DFT results

formula & symmetry & functional & shear modulus of elasticity [GPa] & Young's modulus [GPa] & negative ratio of transverse to axial strain & D_calc [g/cm3] & bulk modulus −V(∂P/∂V) [GPa] & universal anisotropy index A^U \\
\hline
YVO3 & C2/c, No. 15 & r²SCAN+U & 70.2 & 187 & 0.33 & 5.46 & 180 & 0.36 \\